Computed values

With RPBE-D3(0) on r2SCAN+rVV10 geometries, we obtain for one HCl molecule on free-standing monolayer h-BN with a triangular 16-atom hole (ten B and six N) whose 12 rim atoms are replaced by O (relaxed defect has inequivalent sides, one taken as the top) (remark: r2SCAN+rVV10 missed its lab check on the few such cases measured; partly strain, at r2SCAN+rVV10's lattice constant) an energy barrier for transmission through the membrane from the physisorbed state on the upper side of 0.097 eV.

With ωB97M-V/C-PCM//B3LYP-D4, we obtain for the aqueous cleavage of the Ga-O bond of GaCl2(H2O)-OGa(OH)2(H2O) (a cluster model of Ga2O3) by HF2⁻ (3 further explicit waters, etchant at 1 mol/L, an alternative to the lowest path found, a path on which the metal first binds the new group) (remark: this method missed its lab check; the metal has fewer neighbors than in many solids, so may react far more easily than its film; the metal may hold too few waters; ωB97M-V's barriers on metals are below measured ones; forms with a further bridge, which can be much lower, were left out) a Gibbs energy of activation at 25 °C taken as the largest increase from the reactants or any preceding minimum of 48.8 kJ/mol.

With r2SCAN+rVV10, we obtain for a gain peak (mostly the scissor of BH2 bonded to Si) in the infrared difference spectrum (after less before, reacting groups only, field normal to the surface, 20 cm-1 line width) of the step BH3(g) → BH2* + H* (at the two atoms of one dimer (bare Si and bare Si)) on clean Si0.25Ge0.75(001) (2 × 1) (2.5 nm² supercell) (remark: not checked against measurements; the product may have lower forms) a gain in integrated IR intensity per cell, taken as that of one line of matching height of 12 km/mol.

With r2SCAN, we obtain for an O atom (bonded to 4 In; 2.63 Å from the defect) at an O vacancy (charge +2; the missing O was bonded to 3 In and 1 Zn; nearest metals In at 2.2 Å, In at 2.3 Å, Zn at 2.7 Å, In at 2.7 Å and In at 3.4 Å) in amorphous In-Zn oxide (In:Zn = 5:1) (remark: not checked against measurements; a learned potential made the glass; without the cell's charged background, about 0.2 eV higher per unit of positive charge; with the core hole its sign may differ) an initial-state O 1s core-level shift (CLS) from the mean O binding energy in the defect-free film of 0.36 eV and an initial-state ΔBE(O 1s) vs. the same atom without the defect of -0.07 eV.